- AuCd5 (space group P-62m, hexagonal): PBEsol bulk elastic modulus 81 GPa
- YSc3In4 (space group I4/mmm, tetragonal): PBEsol bulk elastic modulus 70 GPa
- Zr4CuZn (space group P4/mmm): MACE-MPA-0 (machine-learned potential) bulk elastic modulus 103 GPa
- Rb4SnP2 (space group R-3m, rhombohedral): HSE06 bulk elastic modulus 10 GPa
- Be2Zn2TeSe3 (space group C2, monoclinic): PBEsol bulk elastic modulus 67 GPa
- TiCu2Ga (space group P6_3/mmc, hexagonal): PBEsol bulk elastic modulus 147 GPa
- WIr2Ga (space group P4/mmm, tetragonal): PBEsol bulk elastic modulus 290 GPa
- ScGa2N3 (space group Imm2, orthorhombic): PBEsol bulk elastic modulus 170 GPa
- BaAuZnGa2 (space group I-4m2, tetragonal): HSE06 bulk elastic modulus 55 GPa
- β-RbSiH3: PBEsol bulk elastic modulus 13 GPa
- Li2HgI4 (space group P-42m, tetragonal): PBEsol bulk elastic modulus 12 GPa
- BaSr3S4 (space group Cmmm, orthorhombic): PBEsol bulk elastic modulus 51 GPa
- TaNi5 (space group Cmmm, orthorhombic): r2SCAN bulk elastic modulus 234 GPa
- NiAuSn (space group I4/mmm): MACE-MPA-0 (machine-learned potential) bulk elastic modulus 92 GPa
- Ti2Co2Ag (space group Immm): PET-OMat-S (machine-learned potential) bulk elastic modulus 144 GPa
- ZrSnPt6 (space group Fm-3m, cubic): r2SCAN bulk elastic modulus 232 GPa